Relaxed structures from a DFT study of the aqueous half-reaction [TeOF4(OH)]⁻ + 2 H⁺ + 2 e⁻ ⇌ [TeF4(OH)]⁻ + H2O

They can include metastable forms and fragments. Learned potentials proposed many of the starting structures.

A dissolved species (4 F, 1 H, 1 O and 1 Te atoms, charge -1, singlet), relaxed in B3LYP-D4 in a continuum of water:
7
pbc="F F F"
Te -0.171 -0.518 -0.517
F 0.517 0.866 -1.882
F -1.849 0.65 -0.219
F 1.705 -1.312 -0.418
F -0.723 -1.674 1.099
O 0.604 0.68 0.826
H -0.083 1.309 1.111

A dissolved species with 12 outer waters (4 F, 25 H, 13 O and 1 Te atoms, charge -1, singlet), relaxed in B3LYP-D4 in a continuum of water:
43
pbc="F F F"
Te -1.319 -0.762 -1.972
F 0.229 0.555 -2.513
F -2.464 0.863 -1.539
F -0.069 -2.428 -2.024
F -2.779 -1.932 -1.05
O -0.602 -0.615 -0.197
H -0.65 0.32 0.215
O 2.123 0.975 1.396
H 1.175 1.217 1.395
H 2.288 0.634 0.485
O -1.213 -1.876 3.289
H -0.363 -1.831 2.788
H -1.135 -1.191 3.971
O 4.365 2.048 -1.869
H 5.26 1.873 -1.541
H 3.852 1.228 -1.67
O 0.225 3.095 -1.225
H 0.281 2.28 -1.759
H 1.141 3.246 -0.887
O 2.623 0.06 -1.189
H 2.65 -0.922 -1.088
H 1.796 0.237 -1.68
O -4.476 -3.395 -2.678
H -5.263 -3.619 -2.159
H -3.908 -2.892 -2.062
O 2.358 -2.661 -0.756
H 2.074 -2.531 0.172
H 1.509 -2.681 -1.247
O 2.735 3.431 -0.067
H 2.609 2.721 0.596
H 3.377 3.039 -0.704
O 1.036 -1.765 1.644
H 0.436 -1.475 0.917
H 1.545 -0.951 1.83
O -0.596 1.686 0.974
H -0.449 2.325 0.235
H -1.53 1.782 1.29
O -3.192 1.569 1.755
H -3.283 0.581 1.724
H -3.391 1.814 2.671
O -3.331 -1.161 1.628
H -2.564 -1.445 2.181
H -3.113 -1.446 0.72

A dissolved species with 12 outer waters (4 F, 27 H, 14 O and 1 Te atoms, charge -1, singlet), relaxed in B3LYP-D4 in a continuum of water:
46
pbc="F F F"
Te -0.501 -1.233 -2.087
F -0.096 0.423 -3.273
F -2.402 -0.491 -1.76
F 1.513 -1.692 -2.034
F -0.835 -2.707 -0.668
O 0.009 -0.124 -0.6
H -0.625 0.627 -0.345
O -4.643 -2.011 -1.088
H -4.39 -2.566 -0.315
H -3.845 -1.489 -1.295
O -0.048 -2.862 1.961
H 0.603 -2.127 1.992
H -0.3 -2.897 1.015
O -1.277 1.881 0.411
H -0.488 2.114 0.965
H -1.382 2.627 -0.235
O -3.947 -3.608 1.094
H -4.734 -3.913 1.569
H -3.465 -3.026 1.74
O -2.552 -1.969 2.755
H -2.71 -1.078 2.364
H -1.624 -2.211 2.523
O -1.36 3.823 -1.486
H -0.493 3.553 -1.89
H -1.215 4.718 -1.144
O 1.066 2.256 1.794
H 1.664 2.416 1.027
H 1.214 1.302 1.973
O 2.7 2.308 -0.471
H 3.512 2.836 -0.489
H 2.996 1.36 -0.498
O -3.261 0.475 1.65
H -2.568 1.037 1.226
H -3.661 1.038 2.329
O 3.366 -0.335 -0.464
H 2.761 -0.825 -1.058
H 4.28 -0.59 -0.731
O 5.945 -1.036 -1.195
H 6.362 -1.619 -0.541
H 6.536 -0.268 -1.245
O 1.49 -0.552 1.645
H 2.371 -0.585 1.222
H 0.904 -0.457 0.857
O 0.94 2.847 -2.55
H 1.58 2.663 -1.823
H 0.612 1.966 -2.824
